Simulation summary

MGGAC run on HfZr2PtAu2Al3 (No. 38), In at the Au position (In_Au), 1 in 8 finished: DOS within ~0.4 eV of EF = 0.346 states/eV per atom
PBEsol run on Ta7Mo (P4/mmm), Re substituting for Mo, 1 in 4 finished: DOS within ~0.4 eV of EF = 1.148 states/eV per atom
rVV10 run on HfZr3Se6Te2 (No. 156), neutral vacant Se site (Va_Se) (site 2 of 6), 36-atom cell finished: DOS within ~0.4 eV of EF = 0.384 states/eV per atom
LDA run on AgCu3 (No. 166) finished: DOS within ~0.4 eV of EF = 0.291 states/eV per atom